{"compound": "FeZn2", "space_group": "I41/amd", "system": "(001) surface, 10.9 Å film", "method": "HSEsol", "remark": "doubtful: it includes the strain energy of another functional's geometry", "surface energy [J/m2]": 1.85}
{"compound": "FeIr2Rh(110) surface", "space_group": "Pmm2", "system": "t_film = 6.5 Å", "method": "HSE06", "remark": "not the ground state; doubtful: it includes the strain energy of another functional's geometry", "surface energy [J/m2]": 2.27}
{"compound": "In4La3Mg2(001) surface", "space_group": "C2/m", "system": "t_film = 17.2 Å", "method": "PBEsol", "surface energy [J/m2]": 0.78}
{"compound": "Cd6SSe4Te(100) surface", "space_group": "C2", "system": "t_film = 12.9 Å", "method": "PBEsol", "surface energy [J/m2]": 0.33}
{"compound": "GePdPt(100) surface", "space_group": "I-4m2", "system": "t_film = 6.0 Å", "method": "r²SCAN+SOC", "remark": "doubtful: it includes the strain energy of another functional's geometry", "surface energy [J/m2]": 1.25}
{"compound": "high-pressure orthorhombic iron tetraphosphide(001) surface", "system": "t_film = 10.9 Å", "method": "PET-OMat-S (machine-learned potential)", "surface energy [J/m2]": 1.06}
{"compound": "Cl4HgK2(010) surface", "space_group": "C2/m", "system": "t_film = 10.4 Å", "method": "PBEsol", "surface energy [J/m2]": 0.10}
{"compound": "AsGaIn4P4(100) surface", "space_group": "I-4m2", "system": "t_film = 6.2 Å", "method": "vdW-DF2", "remark": "doubtful: it includes the strain energy of another functional's geometry", "surface energy [J/m2]": 0.60}
{"compound": "PuRu", "space_group": "Pm-3m", "system": "(110) surface, 4.7 Å film", "method": "WC", "remark": "doubtful: it includes the strain energy of another functional's geometry", "surface energy [J/m2]": 1.28}
{"compound": "ScPd6Ga2", "space_group": "C2/m", "system": "(010) surface, 9.0 Å film", "method": "PBEsol", "remark": "doubtful: the cells may differ in a second way, such as a distortion that only some of them made, so their differences needn't come from the stated change", "surface energy [J/m2]": 1.28}
{"compound": "MnNi3Ga", "space_group": "C2/c", "system": "(010) surface, 12.9 Å film", "method": "r²SCAN", "surface energy [J/m2]": 2.33}
{"compound": "CaInN(100) surface", "space_group": "P4/nmm", "system": "t_film = 10.9 Å", "method": "PBEsol", "surface energy [J/m2]": 0.94}
{"compound": "Cs2SrZn2Se4", "space_group": "C2/m", "system": "(010) surface, 8.4 Å film", "method": "PET-OMAD-S (machine-learned potential)", "surface energy [J/m2]": 0.44}
{"compound": "AsGa2InN2(010) surface", "space_group": "Imm2", "system": "t_film = 5.4 Å", "method": "r²SCAN+rVV10", "surface energy [J/m2]": 1.19}
{"compound": "B2Rh2Sr(010) surface", "space_group": "Fddd", "system": "t_film = 9.3 Å", "method": "r²SCAN+D3(BJ)-ATM", "surface energy [J/m2]": 1.80}
{"compound": "C14 Laves phase Cr2Ti(10-10) surface", "system": "t_film = 4.2 Å", "method": "r²SCAN+rVV10", "surface energy [J/m2]": 3.33}
{"compound": "BiLiSr(100) surface", "space_group": "Pnma", "system": "t_film = 16.2 Å", "method": "WC", "remark": "doubtful: it includes the strain energy of another functional's geometry", "surface energy [J/m2]": 0.88}
{"compound": "Hg5S2Te3", "space_group": "I-4m2", "system": "(100) surface, 4.4 Å film", "method": "PET-OMAD-S+D3(BJ) (machine-learned potential)", "remark": "doubtful: the cells may differ in a second way, such as a distortion that only some of them made, so their differences needn't come from the stated change", "surface energy [J/m2]": 0.35}
{"compound": "BGa3N3P(11-20) surface", "space_group": "P3m1", "system": "t_film = 6.4 Å", "method": "r²SCAN", "surface energy [J/m2]": 1.49}
{"compound": "NbTaW4(11-20) surface", "space_group": "P-3m1", "system": "t_film = 9.0 Å", "method": "r²SCAN", "surface energy [J/m2]": 3.16}
{"compound": "Rb4SSe", "space_group": "R-3m", "system": "(11-20) surface, 11.0 Å film", "method": "PBEsol", "surface energy [J/m2]": 0.23}
{"compound": "CoMo2Ni2Si4(10-10) surface", "space_group": "P-3m1", "system": "t_film = 9.8 Å", "method": "HSEsol", "remark": "doubtful: it includes the strain energy of another functional's geometry", "surface energy [J/m2]": 1.69}
{"compound": "BaCuPdSb2(100) surface", "space_group": "P4/nmm", "system": "t_film = 4.7 Å", "method": "LDA", "remark": "doubtful: it includes the strain energy of another functional's geometry", "surface energy [J/m2]": 0.79}
{"compound": "TiTaCu", "space_group": "P4/nmm", "system": "(100) surface, 9.5 Å film", "method": "HSE06", "remark": "doubtful: it includes the strain energy of another functional's geometry", "surface energy [J/m2]": 2.28}
{"compound": "AlNbO7Sc2(010) surface", "space_group": "Cm", "system": "t_film = 4.4 Å", "method": "PBEsol", "surface energy [J/m2]": 1.35}
{"compound": "Ir3Se2Te4(110) surface", "space_group": "C2/m", "system": "t_film = 15.4 Å", "method": "r²SCAN", "surface energy [J/m2]": 1.14}
{"compound": "CoTeY3(010) surface", "space_group": "P21/m", "system": "t_film = 11.6 Å", "method": "HSE06", "remark": "doubtful: it includes the strain energy of another functional's geometry", "surface energy [J/m2]": 1.01}
{"compound": "Mg2O7Ta2(010) surface", "space_group": "P-1", "system": "t_film = 15.4 Å", "method": "r²SCAN", "surface energy [J/m2]": 0.99}
{"compound": "SbTi3(101) surface", "space_group": "I4/mcm", "system": "t_film = 4.6 Å", "method": "LDA", "remark": "doubtful: it includes the strain energy of another functional's geometry", "surface energy [J/m2]": 1.69}
{"compound": "In5PAs3Sb", "space_group": "Imm2", "system": "(010) surface, 8.7 Å film", "method": "TM", "remark": "doubtful: it includes the strain energy of another functional's geometry", "surface energy [J/m2]": 0.54}
{"compound": "CuLa2Si2(010) surface", "space_group": "C2/m", "system": "t_film = 8.4 Å", "method": "PBEsol", "surface energy [J/m2]": 1.38}
{"compound": "IrNb4Ti4(100) surface", "space_group": "I4/mmm", "system": "t_film = 9.6 Å", "method": "r²SCAN+SOC", "remark": "doubtful: it includes the strain energy of another functional's geometry", "surface energy [J/m2]": 2.01}